{"formula": "NiMo3Nb4", "sg": "Pmmm", "xc": "DFT-PBEsol", "DOS near EF (about ±0.2 eV) [states/eV per atom]": 0.933, "VRH shear modulus G [GPa]": 75.31, "Young's modulus E in the Hill approximation [GPa]": 203.1, "ν (Hill average)": 0.348, "aggregate compressional wave velocity VP [km/s]": 5.854, "transverse acoustic velocity vT in polycrystalline form [km/s]": 2.826}
{"formula": "HgSbP", "sg": "Cm", "case": "-0.8% uniaxial deformation along [010]", "xc": "rVV10", "DOS near EF (about ±0.2 eV) [states/eV per atom]": 0.122, "ΔE vs. the undeformed cell [meV/atom]": 0.189, "applied uniaxial stress (σ > 0 for tension) [GPa]": -0.348}